Calculated properties

With rev-vdW-DF2, we obtain for Nb3VS12 (P1) an energy of mixing from NbS3 and VS3 in the P-1 structure of 1.657 meV/atom. Calculations on NbVS6 (P-1) with r²SCAN+D3(BJ) (remark: doubtful: it includes the strain energy of another functional's geometry) yield an energy of mixing from NbS3 and VS3 in the P-1 structure of -3.000 meV/atom.